Calculated properties

Q: What does HSE06 give for a substitutional W impurity at the Mo site (W_Mo) in MgMoIr2 [P4/mmm] (substituted fraction x = 1/8)?
A: The energy of substitution is -0.10 eV.

Task: estimate the r2SCAN result for a substitutional Sn impurity at the Cr site (Sn_Cr) in MgCr3VS8 [R3m] (substituted fraction x = 1/6).
Answer: energy of substitution 1.08 eV

Q: What does optB86b-vdW give for an isolated sheet of AgSeO3 [P2_1/m] (thickness of 2 layers)?
A: The electron work function is 6.00 eV.

Task: estimate the HSE06 result for K5RbBr6 [Cm].
Answer: average volume per atom 38.0 A^3/atom